1. Sr2BiScO6 in Fm-3m: r2SCAN (remark: has imaginary modes; without LO-TO splitting) highest optical phonon frequency at Γ 781 1/cm
2. Sr4SbAsO in I4mm: r2SCAN and r2SCAN+rVV10 (remark: signs depend on the cell's orientation) electro-optic coefficient r13 1.61 pm/V, electro-optic coefficient r33 -1.21 pm/V, electro-optic coefficient r51 1.14 pm/V
3. CaHgO2 in R-3m, hole transport: HSE06 + SOC Seebeck coefficient S at T = 600 K and doping concentration 1e+18 cm⁻³ 692 uV/K, Seebeck coefficient S at T = 600 K and doping concentration 1e+19 cm⁻³ 495 uV/K, Seebeck coefficient S at T = 600 K and doping concentration 1e+20 cm⁻³ 304 uV/K, Seebeck coefficient S at T = 600 K and doping concentration 1e+21 cm⁻³ 145 uV/K
4. Cu2CdGeTe2S2 in C2: r2SCAN C11 94.1 GPa, C12 52.0 GPa, C13 39.4 GPa, C22 85.3 GPa, C23 52.7 GPa, C33 94.3 GPa
5. ThCr2Si2-type ScCo2Si2: r2SCAN vibrational contribution to the free energy at 50 K 53 meV atom⁻¹, vibrational contribution to the free energy at 100 K 51 meV atom⁻¹, vibrational contribution to the free energy at 200 K 42 meV atom⁻¹, vibrational contribution to the free energy at 298 K 24 meV atom⁻¹, vibrational contribution to the free energy at 600 K -70 meV atom⁻¹, vibrational contribution to the free energy at 1000 K -253 meV atom⁻¹
6. Na4OI2 in I4/mmm: r2SCAN phonon cutoff frequency 424 1/cm, highest LO phonon frequency at Γ 424 1/cm, average phonon frequency ⟨ω⟩ 156 1/cm, Debye temperature ΘD based on the mean phonon frequency ⟨ω⟩ 300 K, largest gap in the phonon spectrum 29 1/cm, phonon zero-point energy EZP 29.1 meV atom⁻¹
7. Cd(OH)Cl in P63mc: r2SCAN+rVV10 shortest O–H bond length 0.97 Å, shortest Cd–O bond length 2.26 Å, shortest H–Cl bond length 2.65 Å
8. Tb2O2S in P-3m1, at 600 K: r2SCAN upper cut-off frequency enclosing 50% of the integrated spectral thermal conductivity κ(ω) for 100 nm grains 87 1/cm, upper cut-off frequency enclosing 90% of the integrated spectral thermal conductivity κ(ω) for 100 nm grains 181 1/cm
9. BaPtGe in P2_13: r2SCAN maximum phonon energy 29 meV
10. BiIrTe in P2_13, at 300 K: r2SCAN upper cut-off frequency enclosing 50% of the integrated spectral thermal conductivity κ(ω) for 100 nm grains 64 1/cm, upper cut-off frequency enclosing 90% of the integrated spectral thermal conductivity κ(ω) for 100 nm grains 121 1/cm
11. BaB2S4 in P2_1/c, at 300 K: r2SCAN κL along a in a single 100 nm grain 1.1 W/m-K, single-grain lattice thermal conductivity κl (b axis, 100 nm grain) 1.8 W/m-K, c-axis κph within one 100 nm crystallite 2.2 W/m-K
12. Sr3LaMnCrO8 in Amm2: r2SCAN+U phonon cutoff frequency 790 1/cm, average phonon frequency ⟨ω⟩ 315 1/cm, Debye temperature ΘD based on the mean phonon frequency ⟨ω⟩ 604 K, largest gap in the phonon spectrum 0 1/cm, phonon zero-point energy EZP 58.5 meV atom⁻¹, cv at 298 K 0.443 J/g·K
13. PbTe2 in Pa-3, holes: r2SCAN + SOC (remark: The undoped crystal's own electrons and holes change the coefficient by 10 μV/K or more up to 10¹⁹ per cm³ at 300 K, up to 10¹⁹ at 600 K and up to 10²⁰ at 900 K, and the second set's often at heavier doping and lower temperature too. Those values hang on the gap, and on giving electrons and holes the same relaxation time. r2SCAN can close a real gap. HSE06 gives these bands no gap) Seebeck coefficient S at T = 900 K and doping concentration 1e+18 cm⁻³ 56 uV/K, Seebeck coefficient S at T = 900 K and doping concentration 1e+19 cm⁻³ 65 uV/K, Seebeck coefficient S at T = 900 K and doping concentration 1e+20 cm⁻³ 104 uV/K
14. monoclinic SiP2O7 in P21/c, holes: HSE06 + SOC (remark: The holes are so heavy that they may hop rather than move in bands, which the calculation assumes) maximum power factor divided by relaxation time at 300 K 6.9 ×10¹⁰ W/(m K² s), maximum power factor divided by relaxation time at 600 K 6.3 ×10¹⁰ W/(m K² s), maximum power factor divided by relaxation time at 900 K 5.8 ×10¹⁰ W/(m K² s)
15. Bi2O2(SO3) in P1: r2SCAN largest component of the Pockels tensor 16.0 pm/V, maximum electro-optic figure of merit n³r 191 pm/V, largest n³r divided by the dielectric constant along the field 6.90 pm/V
16. InAlO3 in R-3, at 300 K: r2SCAN frequency at which the normalised accumulated lattice thermal conductivity reaches 50% 74 1/cm, frequency at which the normalised accumulated lattice thermal conductivity reaches 90% 237 1/cm
17. tetragonal YNbO4 in I41/a: r2SCAN relative change in cell parameter a (%) for a relative volume change of 1% 0.27, % change in c per 1% change in cell volume 0.46
18. SrAl2P2 in P6_3/mmc: r2SCAN per-axis rms displacement of Sr atoms from equilibrium at 0 K 0.042 Å, per-axis rms displacement of Al atoms from equilibrium at 0 K 0.053 Å, per-axis rms displacement of P atoms from equilibrium at 0 K 0.050 Å
19. ZnIn3AsSe4 in P1: HSE06 + SOC undoped conductivity σ divided by scattering time τ at 900 K 0.00028 ×10¹⁸ per Ω m s
20. Sr2MgCrN4 in Pmmn, n-type conduction: r2SCAN + SOC (remark: The undoped crystal's own electrons and holes change the coefficient by 10 μV/K or more up to 10¹⁸ per cm³ at 900 K, and the second set's often at heavier doping and lower temperature too. Those values hang on the gap, and on giving electrons and holes the same relaxation time. r2SCAN usually makes a gap too narrow. HSE06 gives these bands a gap of 1.97 eV) Seebeck coefficient S at T = 300 K and doping concentration 1e+18 cm⁻³ -580 uV/K, Seebeck coefficient S at T = 300 K and doping concentration 1e+19 cm⁻³ -383 uV/K, Seebeck coefficient S at T = 300 K and doping concentration 1e+20 cm⁻³ -192 uV/K, Seebeck coefficient S at T = 300 K and doping concentration 1e+21 cm⁻³ -45 uV/K
21. RbCo2Se3 in Cmcm, at 300 K: r2SCAN median mean free path of heat-carrying phonons 2.7 nm, median group speed of heat-conducting phonon modes 1.2 km s⁻¹, κ-weighted median phonon relaxation time 2.2 ps
22. Ca2Bi in I4/mmm: r2SCAN+rVV10 average linear thermal expansion coefficient at 300 K 17.3 ×10⁻⁶ K⁻¹, full-QHA average linear expansion coefficient α at 300 K 18.8 ×10⁻⁶ K⁻¹, electronic thermal expansion coefficient αel -0.1 ×10⁻⁶ K⁻¹, Grüneisen parameter γ at 300 K 1.45, thermal pressure slope αV·KT at 300 K 1.8 MPa/K, ZPE-induced relative change in equilibrium volume 0.45 % of volume
23. ZnTiF6 in R-3, at 300 K: r2SCAN upper cut-off frequency enclosing 50% of the integrated spectral thermal conductivity κ(ω) for 100 nm grains 72 1/cm, upper cut-off frequency enclosing 90% of the integrated spectral thermal conductivity κ(ω) for 100 nm grains 307 1/cm
24. InS in R-3m: r2SCAN+rVV10 shortest In–S bond length 2.52 Å